{"compound": "Co2 Ge1 Ti1", "space_group": "P4/mmm", "method": "HISS", "remark": "doubtful: a missing or small moment may come from starting with too little spin, or none", "electronic density of states near the Fermi level (within about 0.4 eV) [states/eV per atom]": 0.366}
{"compound": "4Hb-TaS2", "space_group": "P63/mmc", "system": "+1% biaxial strain in the (0001) plane", "method": "r2SCAN+rVV10", "electronic density of states near the Fermi level (within about 0.4 eV) [states/eV per atom]": 0.521}
{"compound": "Mo2 Re2 S7 Se1", "space_group": "P3m1", "method": "rev-vdW-DF2", "electronic density of states near the Fermi level (within about 0.4 eV) [states/eV per atom]": 0.486}
{"compound": "As1 Se3 Sn2 Te1", "space_group": "C2", "method": "r²SCAN", "electronic density of states near the Fermi level (within about 0.4 eV) [states/eV per atom]": 0.309}
{"compound": "Ti6C5S", "space_group": "C2/m", "method": "AM05", "electronic density of states near the Fermi level (within about 0.4 eV) [states/eV per atom]": 0.303}
{"compound": "Al1 Fe1 Mn2 Nb2", "space_group": "Cmcm", "method": "MS0", "electronic density of states near the Fermi level (within about 0.4 eV) [states/eV per atom]": 0.687, "DOS spin polarization near EF [%]": 24.86, "highest spin moment of any atom [Bohr magnetons]": 1.840}
{"compound": "Cu2 P4 Si1 Sn1", "space_group": "Fmm2", "method": "GGA-PBEsol", "electronic density of states near the Fermi level (within about 0.4 eV) [states/eV per atom]": 0.381, "relative energy E_rel (reference: I-4 ordering) [meV atom⁻¹]": -5.817}
{"compound": "Se5 Ta1", "space_group": "Cmcm", "system": "(100) biaxial strain, ε = +0.5%", "method": "r2SCAN+D3(BJ)", "electronic density of states near the Fermi level (within about 0.4 eV) [states/eV per atom]": 0.330, "E_strained − E_unstrained [meV atom⁻¹]": 0.272, "mean biaxial stress (tension positive) [GPa]": 0.323}
{"compound": "C26H12Br4FeO2S12", "space_group": "C2/c", "system": "(001) biaxial strain, ε = -2%", "method": "r²SCAN", "electronic density of states near the Fermi level (within about 0.4 eV) [states/eV per atom]": 0.101, "DOS spin polarization near EF [%]": -31.16, "highest spin moment of any atom [Bohr magnetons]": 3.837}
{"compound": "Ni1 Se2", "space_group": "Pa-3", "method": "r2SCAN+rVV10", "electronic density of states near the Fermi level (within about 0.4 eV) [states/eV per atom]": 0.642}
{"compound": "La3 Sb5 V1", "space_group": "P6_3/mcm", "method": "EV93", "remark": "doubtful", "electronic density of states near the Fermi level (within about 0.4 eV) [states/eV per atom]": 0.567}
{"compound": "B3 C5 U4", "space_group": "Pmm2", "system": "+1.2% [100] uniaxial strain", "method": "HSE", "electronic density of states near the Fermi level (within about 0.4 eV) [states/eV per atom]": 0.665}
{"compound": "Nb1 Ni1 Pt1", "space_group": "Pma2", "system": "using the NbCuNi cell parameters", "method": "r²SCAN", "electronic density of states near the Fermi level (within about 0.4 eV) [states/eV per atom]": 1.053}
{"compound": "Al8Te3Se", "space_group": "Amm2", "method": "r²SCAN", "remark": "doubtful: it relaxed to a cell whose proportions differ from the given one's by over 8%", "electronic density of states near the Fermi level (within about 0.4 eV) [states/eV per atom]": 0.286}
{"compound": "TaCu6Al5", "space_group": "Cmmm", "system": "+1.6% biaxial strain in the (001) plane", "method": "optB86b-vdW", "electronic density of states near the Fermi level (within about 0.4 eV) [states/eV per atom]": 0.407}
{"compound": "La2Pt8NiPd", "space_group": "P6/mmm", "method": "r2SCAN+rVV10", "electronic density of states near the Fermi level (within about 0.4 eV) [states/eV per atom]": 0.673, "relative energy E_rel (reference: P-6m2 ordering) [meV atom⁻¹]": -18.20}